When fcc Co is calculated with DFT (LDA), the magnetization M is 1.60 μB/atom. Experiment gives it a saturation moment per atom of 1.75 μB (fcc).

When ordered SnS0.5Se0.5 (space group R-3m, #166) is calculated with DFT-PBEsol, the formation enthalpy is -0.45 eV atom⁻¹.

When Cs1 F6 Fe1 Mn1 (space group Imma, #74) is calculated with PBE+U, the a-axis lattice constant is 7.612 Å, the cell parameter along the b axis is 7.626 Å and the cell parameter along the c axis is 10.76 Å.

We ran DFT (r2SCAN) on Al3 Cu1 (space group Pm-3m, #221) and found that its longitudinal acoustic velocity (polycrystalline average) is 6.369 km s⁻¹, its polycrystalline shear wave velocity is 3.316 km s⁻¹ and its elastic Debye temperature θ_D is 451.2 K.

When Cd2 Mg1 O6 Sn3 (space group P4mm, #99) (at 3 GPa) is calculated with r²SCAN+rVV10 (remark: doubtful: the gap is so narrow that the bands may be inverted), the hole effective mass m_h* harmonically averaged over directions is 0.695 m₀.

We ran MACE-MPA-0 (machine-learned potential) on Nb2 O8 Sc1 Y1 (space group P1, #1) (-1.5% uniaxial strain along [010]) and found that its cell volume per atom is 11.9 Å^3/atom.

When O6 Pb2 Sn1 Ti1 (space group P4/mmm, #123) (on the lattice of Ca2TiSnO6) is calculated with DFT-PBE, the hole effective mass m_h* harmonically averaged over directions is 0.430 m₀.

When C2 Ge2 Si3 Ta1 (space group P3m1, #156) is calculated with DFT-PBE, the DOS within ~0.2 eV of E_F is 0.240 states/eV per atom.